DFT results

| formula | space group | system | theory | largest displacement of a host atom [Å] |
|---|---|---|---|---|
| rocksalt PbSe | - | neutral O interstitial, 32-site supercell | DFT-PBE | 0.611 |
| La₂PbSnO₆ | R3̄ | neutral missing O atom, 30-site supercell | DFT-PBE | 0.403 |
| SnO | Pmn2₁ | neutral interstitial O, biaxially strained by +2.4% in the (010) plane, cell of 32 atoms | rVV10 | 0.411 |
| orthorhombic BaTiO₃ | - | neutral missing O atom (next to 1 Ti), 30-site supercell | DFT-PBE | 0.335 |
| Li2TiWO6 | R3 | neutral Li-on-Ti antisite, 40-atom cell | DFT-PBE | 0.172 |
| MgCdZnO₃ | Cm | neutral H interstitial, biaxially strained by +1% in the (112̄0) plane, cell of 24 atoms | DFT-PBEsol | 0.224 |
| AlInGa₂S₆ | R3 | neutral interstitial In, 30-site supercell | DFT (LDA) | 0.505 |
| H₂Mg₂SiO₅ | Cm | neutral missing H atom (site 1 of 2), 40-site supercell | DFT-PBEsol | 0.703 |